PET-OMat-S (machine-learned potential) run on LaCo₆As₂ (space group P4/mmm, No. 123) finished: lowest optical phonon at the zone centre (negative if imaginary) = 91.53 cm⁻¹